Relaxed structures from a DFT study of Pt(cyclo[C(CH2)CHCHCHCH]) adsorbed on Pt(111)

They can include metastable forms and reference structures, such as a clean host or a free molecule. Learned potentials proposed many of the starting structures, and made any amorphous part.

A slab (C6H6Pt77), relaxed in rev-vdW-DF2 with the first 38 atoms held:
89
Lattice="12.1874 0 0 -6.0937 10.5546 0 0 0 25" pbc="T T F"
Pt 0 0 6
Pt 4.811 0.555 6
Pt 9.622 1.111 6
Pt 2.245 1.667 6
Pt 7.056 2.222 6
Pt -0.321 2.777 6
Pt 4.49 3.333 6
Pt 9.301 3.889 6
Pt 1.924 4.444 6
Pt 6.735 5 6
Pt -0.641 5.555 6
Pt 4.169 6.111 6
Pt -3.207 6.666 6
Pt 1.604 7.222 6
Pt 6.414 7.777 6
Pt -0.962 8.333 6
Pt 3.849 8.888 6
Pt -3.528 9.444 6
Pt 1.283 9.999 6
Pt 3.207 0.37 8.283
Pt 8.018 0.926 8.283
Pt 0.641 1.481 8.283
Pt 5.452 2.037 8.283
Pt 10.263 2.592 8.283
Pt 2.886 3.148 8.283
Pt 7.697 3.703 8.283
Pt 0.321 4.259 8.283
Pt 5.132 4.814 8.283
Pt -2.245 5.37 8.283
Pt 2.566 5.925 8.283
Pt 7.377 6.481 8.283
Pt 0 7.036 8.283
Pt 4.811 7.592 8.283
Pt -2.566 8.147 8.283
Pt 2.245 8.703 8.283
Pt -5.132 9.258 8.283
Pt -0.321 9.814 8.283
Pt 4.49 10.369 8.283
Pt 1.609 0.189 10.532
Pt 11.229 1.3 10.521
Pt 1.295 2.964 10.532
Pt -1.28 4.075 10.533
Pt 3.528 4.624 10.526
Pt 8.338 5.182 10.537
Pt 5.773 6.294 10.528
Pt -1.599 6.846 10.527
Pt -4.161 7.966 10.535
Pt 5.45 9.074 10.528
Pt 6.405 0.733 10.586
Pt 3.87 1.824 10.589
Pt 8.647 2.403 10.553
Pt 6.104 3.5 10.558
Pt 0.955 5.747 10.55
Pt 3.193 7.404 10.561
Pt 0.654 8.544 10.593
Pt -1.908 9.646 10.603
Pt 2.872 10.184 10.566
Pt 0.007 0.015 12.835
Pt 9.689 1.132 12.809
Pt 2.211 1.694 12.839
Pt -0.312 2.791 12.829
Pt 4.467 3.398 12.802
Pt 9.313 3.903 12.83
Pt 1.927 4.451 12.84
Pt 6.74 5.021 12.83
Pt 4.221 6.118 12.841
Pt -3.236 6.663 12.833
Pt 1.725 7.227 12.843
Pt 6.42 7.788 12.835
Pt -1.05 8.356 12.785
Pt 3.908 8.902 12.842
Pt -3.601 9.453 12.84
Pt 7.097 2.244 12.902
Pt -0.657 5.506 12.855
Pt 1.349 10.037 12.974
Pt 4.75 0.566 13.057
Pt 0.032 7.172 14.781
C 6.821 1.611 14.878
C 7.34 0.201 15.014
C 5.342 1.485 14.981
C 4.992 0.112 15.216
H 4.705 2.329 15.254
H 8.331 0.043 15.449
H 7.306 2.383 15.492
C 0.136 9.924 15.452
H -2.062 10.33 15.609
C 0.218 8.697 16.189
H 1.187 8.526 16.682
H -0.646 8.514 16.849

A slab (C6H6Pt77), relaxed in rev-vdW-DF2 with the first 38 atoms held:
89
Lattice="12.1874 0 0 -6.0937 10.5546 0 0 0 25" pbc="T T F"
Pt 0 0 6
Pt 4.811 0.555 6
Pt 9.622 1.111 6
Pt 2.245 1.667 6
Pt 7.056 2.222 6
Pt -0.321 2.777 6
Pt 4.49 3.333 6
Pt 9.301 3.889 6
Pt 1.924 4.444 6
Pt 6.735 5 6
Pt -0.641 5.555 6
Pt 4.169 6.111 6
Pt -3.207 6.666 6
Pt 1.604 7.222 6
Pt 6.414 7.777 6
Pt -0.962 8.333 6
Pt 3.849 8.888 6
Pt -3.528 9.444 6
Pt 1.283 9.999 6
Pt 3.207 0.37 8.283
Pt 8.018 0.926 8.283
Pt 0.641 1.481 8.283
Pt 5.452 2.037 8.283
Pt 10.263 2.592 8.283
Pt 2.886 3.148 8.283
Pt 7.697 3.703 8.283
Pt 0.321 4.259 8.283
Pt 5.132 4.814 8.283
Pt -2.245 5.37 8.283
Pt 2.566 5.925 8.283
Pt 7.377 6.481 8.283
Pt 0 7.036 8.283
Pt 4.811 7.592 8.283
Pt -2.566 8.147 8.283
Pt 2.245 8.703 8.283
Pt -5.132 9.258 8.283
Pt -0.321 9.814 8.283
Pt 4.49 10.369 8.283
Pt 1.616 0.186 10.533
Pt 11.23 1.294 10.519
Pt 8.648 2.407 10.548
Pt 1.301 2.961 10.529
Pt 6.101 3.513 10.547
Pt -1.281 4.063 10.514
Pt 3.527 4.628 10.525
Pt 8.341 5.19 10.535
Pt 0.958 5.748 10.544
Pt 5.771 6.304 10.525
Pt -1.594 6.853 10.527
Pt -4.158 7.972 10.535
Pt 5.446 9.079 10.528
Pt 6.415 0.738 10.585
Pt 3.878 1.82 10.591
Pt 3.189 7.411 10.562
Pt 0.656 8.552 10.61
Pt -1.894 9.64 10.622
Pt 2.855 10.186 10.591
Pt 0.016 0.017 12.836
Pt 9.701 1.145 12.799
Pt 2.22 1.693 12.837
Pt -0.305 2.8 12.822
Pt 4.468 3.408 12.801
Pt 9.323 3.918 12.821
Pt 1.928 4.446 12.838
Pt 6.74 5.045 12.826
Pt -0.659 5.508 12.823
Pt 4.218 6.127 12.838
Pt -3.232 6.674 12.834
Pt 1.719 7.22 12.846
Pt 6.425 7.796 12.834
Pt -1.034 8.32 12.827
Pt 3.911 8.904 12.842
Pt -3.586 9.459 12.845
Pt 7.089 2.3 12.872
Pt 4.777 0.579 13.04
Pt 1.327 10.037 13.046
Pt 0.088 7.092 14.82
C 6.837 1.781 14.882
C 7.534 0.469 15.003
C 5.384 1.466 14.986
C 5.213 0.048 15.106
C 0.466 9.981 15.21
H 4.653 2.205 15.317
H 8.554 0.403 15.389
H 7.222 2.622 15.471
H -1.759 10.116 15.533
C 0.688 8.715 15.913
H 1.743 8.574 16.199
H 0.021 8.64 16.796

A slab (C6H6Pt77), relaxed in rev-vdW-DF2 with the first 38 atoms held:
89
Lattice="12.1874 0 0 -6.0937 10.5546 0 0 0 25" pbc="T T F"
Pt 0 0 6
Pt 4.811 0.555 6
Pt 9.622 1.111 6
Pt 2.245 1.667 6
Pt 7.056 2.222 6
Pt -0.321 2.777 6
Pt 4.49 3.333 6
Pt 9.301 3.889 6
Pt 1.924 4.444 6
Pt 6.735 5 6
Pt -0.641 5.555 6
Pt 4.169 6.111 6
Pt -3.207 6.666 6
Pt 1.604 7.222 6
Pt 6.414 7.777 6
Pt -0.962 8.333 6
Pt 3.849 8.888 6
Pt -3.528 9.444 6
Pt 1.283 9.999 6
Pt 3.207 0.37 8.283
Pt 8.018 0.926 8.283
Pt 0.641 1.481 8.283
Pt 5.452 2.037 8.283
Pt 10.263 2.592 8.283
Pt 2.886 3.148 8.283
Pt 7.697 3.703 8.283
Pt 0.321 4.259 8.283
Pt 5.132 4.814 8.283
Pt -2.245 5.37 8.283
Pt 2.566 5.925 8.283
Pt 7.377 6.481 8.283
Pt 0 7.036 8.283
Pt 4.811 7.592 8.283
Pt -2.566 8.147 8.283
Pt 2.245 8.703 8.283
Pt -5.132 9.258 8.283
Pt -0.321 9.814 8.283
Pt 4.49 10.369 8.283
Pt 6.424 0.735 10.53
Pt 8.675 2.406 10.533
Pt 6.095 3.503 10.543
Pt 3.538 4.632 10.548
Pt 8.335 5.176 10.53
Pt 0.935 5.754 10.502
Pt -1.622 6.849 10.525
Pt -4.186 7.952 10.534
Pt 0.644 8.523 10.528
Pt -1.928 9.628 10.528
Pt 2.907 10.18 10.536
Pt 1.606 0.182 10.555
Pt 11.256 1.31 10.613
Pt 3.833 1.85 10.562
Pt 1.276 2.939 10.576
Pt -1.263 4.041 10.602
Pt 5.757 6.3 10.561
Pt 3.225 7.401 10.563
Pt 5.473 9.114 10.59
Pt 1.802 4.553 12.688
Pt 4.862 0.528 12.826
Pt 9.598 1.099 12.813
Pt 7.098 2.21 12.839
Pt 4.587 3.284 12.829
Pt 9.261 3.919 12.848
Pt 6.741 5.011 12.841
Pt -0.705 5.641 12.833
Pt -3.223 6.672 12.838
Pt 1.6 7.275 12.832
Pt -0.953 8.354 12.831
Pt 3.869 8.89 12.845
Pt -3.498 9.394 12.813
Pt 1.301 9.996 12.833
Pt 2.319 1.605 12.904
Pt 6.409 7.764 12.851
Pt 4.169 6.092 12.954
Pt -6.035 10.552 12.995
Pt -0.368 2.855 13.061
Pt 3.205 4.325 14.805
C 0.49 0.792 14.92
C 1.865 1.426 14.952
C -0.464 1.924 15.041
C 0.246 3.156 15.188
H 10.685 1.78 15.342
H 2.664 0.845 15.425
C 1.676 2.829 15.451
H -0.206 4.073 15.568
H -5.769 10.468 15.561
C 2.43 3.429 16.513
H 3.191 2.825 17.019
H 1.944 4.188 17.136

A slab (C6H6Pt77), relaxed in rev-vdW-DF2 with the first 38 atoms held:
89
Lattice="12.1874 0 0 -6.0937 10.5546 0 0 0 25" pbc="T T F"
Pt 0 0 6
Pt 4.811 0.555 6
Pt 9.622 1.111 6
Pt 2.245 1.667 6
Pt 7.056 2.222 6
Pt -0.321 2.777 6
Pt 4.49 3.333 6
Pt 9.301 3.889 6
Pt 1.924 4.444 6
Pt 6.735 5 6
Pt -0.641 5.555 6
Pt 4.169 6.111 6
Pt -3.207 6.666 6
Pt 1.604 7.222 6
Pt 6.414 7.777 6
Pt -0.962 8.333 6
Pt 3.849 8.888 6
Pt -3.528 9.444 6
Pt 1.283 9.999 6
Pt 3.207 0.37 8.283
Pt 8.018 0.926 8.283
Pt 0.641 1.481 8.283
Pt 5.452 2.037 8.283
Pt 10.263 2.592 8.283
Pt 2.886 3.148 8.283
Pt 7.697 3.703 8.283
Pt 0.321 4.259 8.283
Pt 5.132 4.814 8.283
Pt -2.245 5.37 8.283
Pt 2.566 5.925 8.283
Pt 7.377 6.481 8.283
Pt 0 7.036 8.283
Pt 4.811 7.592 8.283
Pt -2.566 8.147 8.283
Pt 2.245 8.703 8.283
Pt -5.132 9.258 8.283
Pt -0.321 9.814 8.283
Pt 4.49 10.369 8.283
Pt 11.221 1.296 10.533
Pt 8.655 2.412 10.528
Pt -1.288 4.072 10.53
Pt 8.324 5.173 10.548
Pt 0.946 5.733 10.517
Pt -1.623 6.853 10.534
Pt 3.193 7.406 10.527
Pt -4.181 7.965 10.527
Pt 0.621 8.518 10.53
Pt 5.444 9.076 10.529
Pt 2.869 10.186 10.534
Pt 1.613 0.213 10.586
Pt 6.392 0.75 10.581
Pt 3.848 1.855 10.585
Pt 1.297 2.938 10.584
Pt 6.06 3.518 10.594
Pt 3.53 4.615 10.571
Pt 5.771 6.286 10.562
Pt -1.924 9.65 10.562
Pt 9.619 1.093 12.832
Pt 7.055 2.126 12.785
Pt -0.373 2.789 12.828
Pt 9.319 3.903 12.847
Pt 1.845 4.527 12.8
Pt -0.681 5.563 12.835
Pt 4.112 6.182 12.837
Pt -3.232 6.669 12.835
Pt 1.564 7.237 12.832
Pt 6.367 7.832 12.841
Pt -0.989 8.307 12.837
Pt 3.813 8.905 12.838
Pt -3.561 9.388 12.804
Pt 1.276 9.946 12.84
Pt 6.043 10.553 12.832
Pt 6.657 5.115 12.857
Pt 4.807 0.516 12.954
Pt 2.189 1.669 12.994
Pt 4.425 3.403 12.973
Pt 7.535 3.642 14.792
C 4.377 0.945 14.987
C 2.889 1.05 14.995
C 2.52 2.438 15.007
C 3.771 3.241 15.032
C 4.868 2.322 15.243
H 2.257 0.239 15.358
H 1.578 2.826 15.397
H 3.774 4.243 15.468
H 4.838 0.129 15.557
C 6.111 2.658 15.915
H 6.629 1.771 16.316
H 5.943 3.429 16.691

A slab (C6H6Pt77), relaxed in rev-vdW-DF2 with the first 38 atoms held:
89
Lattice="12.1874 0 0 -6.0937 10.5546 0 0 0 25" pbc="T T F"
Pt 0 0 6
Pt 4.811 0.555 6
Pt 9.622 1.111 6
Pt 2.245 1.667 6
Pt 7.056 2.222 6
Pt -0.321 2.777 6
Pt 4.49 3.333 6
Pt 9.301 3.889 6
Pt 1.924 4.444 6
Pt 6.735 5 6
Pt -0.641 5.555 6
Pt 4.169 6.111 6
Pt -3.207 6.666 6
Pt 1.604 7.222 6
Pt 6.414 7.777 6
Pt -0.962 8.333 6
Pt 3.849 8.888 6
Pt -3.528 9.444 6
Pt 1.283 9.999 6
Pt 3.207 0.37 8.283
Pt 8.018 0.926 8.283
Pt 0.641 1.481 8.283
Pt 5.452 2.037 8.283
Pt 10.263 2.592 8.283
Pt 2.886 3.148 8.283
Pt 7.697 3.703 8.283
Pt 0.321 4.259 8.283
Pt 5.132 4.814 8.283
Pt -2.245 5.37 8.283
Pt 2.566 5.925 8.283
Pt 7.377 6.481 8.283
Pt 0 7.036 8.283
Pt 4.811 7.592 8.283
Pt -2.566 8.147 8.283
Pt 2.245 8.703 8.283
Pt -5.132 9.258 8.283
Pt -0.321 9.814 8.283
Pt 4.49 10.369 8.283
Pt 1.608 0.193 10.536
Pt 11.221 1.299 10.535
Pt 8.665 2.411 10.533
Pt 1.291 2.963 10.536
Pt 6.1 3.518 10.531
Pt -1.274 4.083 10.548
Pt 3.531 4.631 10.532
Pt 8.347 5.192 10.539
Pt 0.958 5.743 10.546
Pt 5.782 6.305 10.531
Pt -1.592 6.852 10.537
Pt 3.206 7.409 10.545
Pt -4.156 7.973 10.54
Pt 5.449 9.082 10.532
Pt 6.413 0.729 10.604
Pt 3.87 1.838 10.567
Pt 0.652 8.539 10.572
Pt -1.908 9.648 10.587
Pt 2.858 10.189 10.585
Pt 0.007 0.03 12.835
Pt 9.639 1.134 12.837
Pt 2.243 1.698 12.835
Pt 7.087 2.27 12.812
Pt -0.313 2.792 12.834
Pt 4.501 3.377 12.819
Pt 9.312 3.911 12.834
Pt 1.946 4.444 12.834
Pt 6.754 5.03 12.83
Pt 4.228 6.122 12.835
Pt -3.209 6.688 12.835
Pt 1.724 7.219 12.799
Pt 6.432 7.805 12.835
Pt -1.024 8.405 12.787
Pt 3.892 8.919 12.836
Pt -3.559 9.485 12.843
Pt -0.638 5.533 12.876
Pt 4.797 0.636 13.037
Pt 1.286 10.027 13.04
Pt 0.046 7.156 14.805
C 5.025 0.936 15.127
C 1.047 9.972 15.149
H 5.615 1.864 15.177
H 7.89 0.176 15.439
H 4.031 1.063 15.573
C -0.358 10.31 15.555
C 1.294 8.638 15.784
H 2.306 8.262 15.94
C -0.856 9.309 16.378
C 0.164 8.31 16.609
H -1.863 9.283 16.794
H 0.181 7.627 17.461
